Calculated properties

compound & system & method & remark & intensity-weighted average harmonic wavenumber [1/cm] & ω$_{harm}$ (D in place of H) [1/cm] \\
\hline
α-cristobalite SiO2(101) with 4.9 single silanols per nm² & band of the antisymmetric Si-C stretch of CH3 bonded to Si (mixed with the motion of the slab's own bonds; rock of CH3 bonded to Si; 2 modes per cell) at the reacting site before the step O-SiMe3* + HfCl4 → O-HfCl3* + SiMe3Cl (earlier: SiMe3(NMe2) binds at O-H and loses NMe2 as HNMe2), 1.6 nm² cell & r2SCAN+rVV10 & such values missed their lab check in r2SCAN+rVV10; less sure, as it couples to atoms that were held & 690 & 589 \\